crystal & case & method & remark & result \\
\hline
Si₂O≡Si• centre near the interface of SiO$_{2}$ on Si$_{0.75}$Ge$_{0.25}$(001) pseudomorphically strained to Si & 0.8 Å into the Si0.75Ge0.25 from interface 2 & DFT-HSE06 & one site in one model; this method failed its lab check on Si and SiC & position of the vertical +1 → 0 level above the top of the valence band of Si$_{0.75}$Ge$_{0.25}$ 0.60 eV; structural relaxation energy after vertical charging, q = +1 to q = 0 0.29 eV; position of the vertical 0 → +1 level above the top of the valence band of Si$_{0.75}$Ge$_{0.25}$ -0.16 eV; structural relaxation energy after vertical charging, q = 0 to q = +1 0.47 eV; ΔQ between the relaxed geometries of charge states +1 and 0 3.0 amu^½ Å \\
a Si vacancy near the interface of pseudomorphic Si0.75Ge0.25 on Si(001) & 0.7 Å into the Si0.75Ge0.25 from interface 1, at a site bonded to 1 Ge + 3 Si & DFT-HSE06 & one site in one model; one charge is only metastable; this method missed its lab check & position of the vertical +2 → +1 level above the top of the valence band of Si$_{0.75}$Ge$_{0.25}$ -0.06 eV; structural relaxation energy after vertical charging, q = +2 to q = +1 0.15 eV; ΔQ between the relaxed geometries of charge states +2 and +1 4.1 amu^½ Å \\